Li2MoO4 (I-42d) by DFT-r2SCAN → bulk modulus B0 51 GPa
Ba2Sr2Ta2O9 (P-3m1) by DFT-HSE06 → computed lowest direct bandgap 5.12 eV, mass density 6.89 g cm⁻³, formation energy with respect to competing phases 31 meV per atom